| crystal | space group | case | method | remark | result |
|---|---|---|---|---|---|
| monoclinic Pb4SnSe4Te | Cm, #8 | neutral tin self-interstitial (Sn_i), 30-atom cell, from the pure elements | r²SCAN | - | defect formation energy 2.70 eV |
| (1 1 0) monoclinic MoRu2 surface | C2/m, #12 | 10.5 Å film | r²SCAN | - | work function 4.12 eV |
| trigonal Fe2Co5Ni3 | P3m1, #156 | manganese on the iron site (MnFe) (next to 3 Co, 6 Fe and 3 Ni), 16.7% Mn | GGA-PBEsol | doubtful | density of states within about 0.4 eV of the Fermi level 1.290 states/eV per atom; spin polarisation near the Fermi level -30.36 %; net spin moment of the cell 35.17 μB; largest spin moment on one atom 2.123 μB |
| monoclinic MgHgS2 | Cm, #8 | - | N12-SX | - | calculated widest gap near the Fermi level 2.150 eV; calculated gap between filled and empty levels 2.150 eV |
| L12 TaCo3 | - | manganese on the cobalt site (MnCo), 1 in 24 | GGA-PBEsol | - | substitution energy 0.46 eV |
| rhombohedral Ba2La2CoTe2O12 | R-3, #148 | neutral tellurium-site vacancy (VTe), 38-atom cell | GAM | doubtful: the moment doesn't fit the electron count, so bands are partly filled on this k-mesh | net spin moment of the cell 5.072 μB; largest spin moment on one atom 2.739 μB |
| orthorhombic Hf3TiBi4 | Pmmn, #59 | - | OFR2 | - | density of states within about 0.4 eV of the Fermi level 0.798 states/eV per atom |
| (1 0 0) tetragonal Sc2Pd2Ag surface | P4/mbm, #127 | 7.3 Å film | r2SCAN+SOC | doubtful | density of states within about 0.2 eV of the Fermi level 0.895 states/eV per atom |
| La4YCu5 | P4/mmm | (110) surface, 5.0 Å film | HSE | - | work function 2.72 eV |
| Ti2NbPd | P4/mmm | (110) surface, 6.7 Å film | SOGGA | - | density of states within about 0.2 eV of the Fermi level 1.604 states/eV per atom |
| (10-10) trigonal Al2GaB3N6 surface | P31m, #157 | 4.3 Å film | r²SCAN | - | calculated smallest direct gap 2.470 eV |
| trigonal RhCu3Al6 | P3m1, #156 | - | PET-MAD-S 1.6 (machine-learned potential) | - | volume 14.8 Å³/atom |